Simulation summary

crystal & space group & system & theory & remark & result \\
\hline
Sr$_2$NiGe$_2$ & C2/m & neutral strontium-site vacancy (8-fold site), supercell of 30 atoms & r2SCAN & - & average DOS within approximately ±0.4 eV of the Fermi level 0.609 states/eV per atom \\
Nb$_6$RuIn & Pm-3 & ruthenium-site gold, site fraction 1/4 & vdW-DF-cx & - & average DOS within approximately ±0.4 eV of the Fermi level 0.924 states/eV per atom \\
FePt$_3$Ni$_3$ & R3m & (11-20)-oriented surface, 4.0 Å thin film & PBEsol & - & work function φ 4.97 eV \\
RhTeBr & - & bromine-site oxygen in a sheet, site fraction 1/12 & r2SCAN & - & VBM depth below vacuum 5.63 eV \\
stannite-type Ag$_2$ZnSnS$_4$ & - & tin-site silicon, site fraction 1/4 & HSE06 & - & computed largest spacing between adjacent energy levels near the Fermi level 1.625 eV; computed energy gap between occupied and unoccupied states 1.625 eV \\
BaAgSi & P6$_3$/mmc & (11-20)-oriented surface, 10.9 Å thin film & LDA & - & average DOS within approximately ±0.2 eV of the Fermi level 0.864 states/eV per atom \\
PtSeTe & P-3m1 & - & r2SCAN+D3(BJ) & - & average DOS within approximately ±0.4 eV of the Fermi level 0.313 states/eV per atom \\
Sr5Al5Sn & P-6m2 & neutral Al vacancy (6-fold site), 44-atom cell, from the pure elements & HSE06 & doubtful: it includes the strain energy of another functional's geometry & defect formation enthalpy ΔH$_f$ 1.57 eV \\